compound & method & remark & result \\
\hline
surface reaction CH$_3$CCH_ads → CH$_2$CCH_ads + H_ads on IrAl(110), Al/Ir termination & harmonic transition-state theory on RPBE//rev-vdW-DF2 & - & log10(k$_f$/s⁻¹) at 200 °C 1.0; log10(k$_f$/s⁻¹) at 300 °C 3.1; log10(k$_f$/s⁻¹) at 400 °C 4.5; log10 of the reverse reaction rate per site in s⁻¹ at unit coverages and 300 °C 3.3; log10 of the reaction probability per incident gas molecule at 300 °C -0.1 \\
Mo(NH$_2$)F$_4$* → Mo(NH)F$_4$* + H* on the Mo/N-terminated β-Mo$_2$N(001) surface & harmonic transition-state theory on rev-vdW-DF2 & this method missed its lab check on barriers & log10(k$_f$/s⁻¹) at 200 °C 1.8; log10(k$_f$/s⁻¹) at 300 °C 3.8; log10(k$_f$/s⁻¹) at 400 °C 5.2; log10 of the reverse reaction rate per site in s⁻¹ at unit coverages and 300 °C 1.6 \\